First-principles data

[PET-MAD-S 1.6 (machine-learned potential)] Ca3NF3 (Pm-3m) (remark: without LO-TO splitting): ω_max(Γ) = 378 cm^-1
[rVV10] Zr2Sn3S4Se6 (P3m1) (remark: without LO-TO splitting): ω_max(Γ) = 303 cm^-1
[r²SCAN] stannite-type Cu2CdSnSe4 (remark: without LO-TO splitting): ω_max(Γ) = 228 cm^-1
[PET-OMAD-S (machine-learned potential)] CrB-type YGe, +0.8% equibiaxial strain in (001) (remark: without LO-TO splitting): ω_max(Γ) = 206 cm^-1